Simulation summary

gas-phase reaction ZnCl(StBu) → ZnCl(SH) + Me2C=CH2 by PBE0-D3(BJ) (remark: not checked against measurements) → ΔH‡ (298 K), one step 206.8 kJ/mol, entropy of activation at 298 K and 1 bar (one step) 26 J/(mol K)
β-silicon nitride, C at an interstitial site, net spin 1 μB at charge -3 and 0 μB at charge -4, in a metastable form at charge -3 by r2SCAN meta-GGA (remark: one charge is never the lowest (negative U); the same atoms are lower as another defect; an unsure charge correction; such energies were too low in their lab check) → E_abs for electron photoemission to the conduction band from q = -4 (vertical) 2.68 eV, vertical luminescence energy for valence-band hole capture, initial defect charge -4 2.31 eV, E_abs for hole photoemission to the valence band from q = -3 (vertical) 4.95 eV
Al(Me-amd)I adsorbed on Al/Co-terminated CoAl(110), Me-amd: N,N'-dimethylacetamidinate by RPBE//rev-vdW-DF2 (remark: the same calculation in rev-vdW-DF2 missed its lab check; a bond is so stretched that an adsorbate may be little more than its pieces) → E_form (ref. Al(s), CH4(g), NH3(g), HI(g), H2(g)) 1.69 eV
cubic boron arsenide, O substituting for As, charge -1, 2 unpaired electrons, O relaxed off the site, no free-carrier scattering by PBEsol (partly with r2SCAN force constants) + T-matrix and Boltzmann transport (remark: the same calculation in r2SCAN missed its lab check on dopants that give free carriers; leaves out scattering by the defect's spin or reorientation; from a small supercell, whose images affect the defect strongly) → defect concentration for a 10% reduction in lattice thermal conductivity at 300 K 4.3e+17 per cm³, defect concentration for a 50% reduction in lattice thermal conductivity at 300 K 4.3e+18 per cm³
amorphous 1:3:2 indium-gallium-zinc oxide, H atom (neighbours Zn at 1.65 Å (which has 3 O), In at 2.16 Å (4 O); nearest O at 2.81 and 2.87 Å) at an O vacancy holding one H (charge 0; as H on metal; the missing O was bonded to 1 In, 1 Ga and 1 Zn; nearest metals Zn at 1.9 Å, In at 2.2 Å, Ga at 2.9 Å, Zn at 3.3 Å and Zn at 3.7 Å) by LAK on r2SCAN geometries (remark: a learned potential made the glass; this form is never the stable one in HSE06) → local s spin magnetization inside the PAW sphere 0.023 electrons
interstitial In in organosilicate glass (SiCOH) with a methyl-to-Si ratio of 1, charge +1, mean over cells by PBEsol on r2SCAN geometries (remark: not checked against measurements; the glass is a bond-switching model) → activation barrier for moving 10 Å from the ground-state site 0.80 eV
elementary step NH3* + O* → NH2* + OH* on Mo(110) by optB88-vdW//rev-vdW-DF2 (remark: the same calculation in rev-vdW-DF2 missed its lab check; the barrier may be too low, as DFT didn't follow the whole path; a lower minimum lies just before the saddle) → Ea relative to separately adsorbed reactants 0.94 eV
amorphous GaZnO_x (Ga/Zn = 2/1), Ga atom (neighbours O at 1.82, 1.87, 1.92 and 1.96 Å; nearest metal Ga at 3.03 Å; 2.44 Å from the defect) at an O vacancy (charge +2; the missing O was bonded to 3 Ga; nearest metals Ga at 2.0 Å, Ga at 2.2 Å, Ga at 2.4 Å, Zn at 3.1 Å and Ga at 3.1 Å) by LAK ΔSCF on r2SCAN geometries (remark: not checked against measurements; a learned potential made the glass; without the cell's charged background, about 0.2 eV higher per unit of positive charge) → Ga 2p core-level shift (CLS) from the mean Ga binding energy in the pristine film 1.09 eV
F atom loss from gaseous CF3NF2 upon electron attachment, with rearrangement of the NF2CF2⁻ fragment, parent molecule: pentafluoromethylamine by B2GP-PLYP-D3(BJ)//ωB97X-D3(BJ) (remark: not checked against measurements) → thermodynamic threshold energy at 0 K -0.08 eV
gaseous SiBr(NMe2)3⁻, doublet, anion of: bromotris(dimethylamino)silane by ωB97X-D3(BJ) (remark: the ion is at best metastable) → zero-point energy correction 6.769 eV
Mo_2 on Si(111) terminated with 1 ML CH3, counted as one CH3 per top Si atom, unreacted with the surface by r2SCAN+rVV10 (remark: this method missed its lab check; rests on an intact structure that is metastable against reacting with the surface) → energy of the heaped or upright form less the flat-lying form 0.08 eV
the gas-phase reaction MoOF4 + Si(OCH3)(OSiH3)3 → MoO(CH3O)F3 + SiF(OSiH3)3, second reactant: a molecular model of a methoxy group; surface modeled: silica by PBE0-D3(BJ)//ωB97X-D3(BJ) (remark: not checked against measurements) → ΔH‡(298 K) relative to separated reactants on the singlet surface 3.0 kJ/mol
bare amorphous Al2O3, surface Al atom (bonded to 5 O; 2.2 Å below the surface's top heavy atom) by PBEsol ΔSCF on r2SCAN+rVV10 geometries (remark: one small patch, and a learned potential made the glass; its calibration, in a metal, may not carry over) → Al 2p3/2 photoelectron peak position on a vacuum-referenced binding-energy scale calibrated with one experimental line 80.13 eV
Ru (0001), bare, reaction [C5H6O2]H* + TiCl4 → [C5H6O2]TiCl3* + HCl at a full inhibitor layer of acetylacetone (enol) (bound by Hacac → C5H7O2* + ½ H2; 2.5 per nm²), 1.57 nm² cell, gas at 10 Pa by transition-state theory on r2SCAN+rVV10 (remark: not checked against measurements; from a constrained structure, not a true saddle; the top may be a constrained point on the way into the layer; with estimated vibrations) → log10 of net reaction events per site per second at 150 °C, disregarding competing reactions 2.3, log10 of net reaction events per site per second at 250 °C, disregarding competing reactions 2.3, log10 of net reaction events per site per second at 350 °C, disregarding competing reactions 2.2
wet-etch step in which aqueous OH⁻ breaks the Si-Ge bond of the SiGe cluster model SiH(GeH3)(OH)-GeH3, 3 further explicit waters, etchant at 1 mol/L, associative path by PBE0-D3(BJ)/SMD//B3LYP-D4 (remark: this method missed its lab check; the change with temperature is unreliable; ωB97M-V's barriers for Ge and SiGe are far above those from measured etch rates) → log₁₀(k_TST/s⁻¹) per bond (80 °C, [etchant] = 1 M) 3.9
t-phase Hf0.5Zr0.5O2 (P42/nmc) doped with 6.25% Ta (cation-site basis) and 3.12% N (anion-site basis), stress-free, one quasi-random Hf15Zr15Ta2O62N2 cell by r2SCAN meta-GGA (remark: not checked against measurements; the tetragonal cell is distorted, and is tetragonal only on average; the cell is held, and may deform if free) → mean electronic dielectric constant 5.00
Rh(CH2CHCH2)2(CH2CHCH) adsorbed on the Rh (211) facet by rev-vdW-DF2 (remark: this method missed its lab check) → energy of formation from Rh(s), CH4(g) and H2(g) 6.13 eV
cubic Li2PtIn in #216, r2SCAN structure by HSE06 + Boltzmann transport with a constant mean free path (remark: the same calculation in r2SCAN missed its lab check; the mean Hall coefficient's sign depends on the scattering that is assumed) → ordinary low-field Hall coefficient RH at 295 K (negative for electrons) -0.160 ×10⁻¹⁰ m³/C
CO(ads) → C(ads) + O(ads) on CoSi(100) with Co/Si termination by r2SCAN+rVV10//rev-vdW-DF2 (remark: the same calculation in rev-vdW-DF2 missed its lab check; the energy of spin polarization is rev-vdW-DF2's; the slab's lower magnetic state isn't used) → barrier height from the adsorbed reactant to the transition state 2.84 eV, apparent activation barrier, referenced to the gas-phase reactant 0.58 eV
the gas-phase dissociative ionization e⁻ + VOCl → VCl⁺ + O + 2 e⁻ by PBE0-D3(BJ)//ωB97X-D3(BJ) (remark: not checked against measurements) → thermodynamic threshold energy at 0 K 13.70 eV
gas-phase dissociative ionization e⁻ + InCl3(NHMe2) → InCl2(NHMe2)⁺ + Cl + 2 e⁻ by B2GP-PLYP-D3(BJ)//ωB97X-D3(BJ) (remark: not checked against measurements) → thermodynamic threshold energy at 0 K 10.78 eV
amorphous 2:1:1 indium-gallium-zinc oxide, O atom (bonded to 2 In and 2 Ga; 2.52 Å from the defect) at interstitial H (charge -1; as H on metal; nearest metals In at 1.9 Å, In at 2.0 Å, Ga at 3.2 Å, Ga at 3.3 Å and In at 3.3 Å) by LAK on r2SCAN geometries (remark: such values missed their lab check; a learned potential made the glass; usually not the lowest form at this charge) → electric quadrupole coupling constant C_Q of the O-17 nucleus 4.03 MHz
amorphous silicon oxycarbide with 9% C and no H (modelled as Si42C10O64), reaction Si-C + HF → Si-F + H-C of one molecule with one Si-C bond, mean over 3 typical bonds by r2SCAN on r2SCAN+rVV10 geometries (remark: barely checked against measurements; the glass is a bond-switching model; probably about 0.2 eV too low, to judge by coupled cluster on molecules) → energy of the transition state with respect to the separated reactants (free molecule and glass) 2.12 eV, activation energy Ea from the lowest-energy pre-reaction state at the bond 2.20 eV
4H-silicon carbide, H at an interstitial site neighboring a missing Si atom, 4H polytype, charge 0, spin 3/2, on the hexagonal site of Si, about C3v symmetry, nucleus: C with 3 Si at 1.84 to 1.85 Å, with the most spin, mean of 3 alike by r2SCAN on HSE06 geometries (remark: a state with opposed spins is lower; not HSE06's ground state) → local spin population from Voronoi analysis 0.730 electrons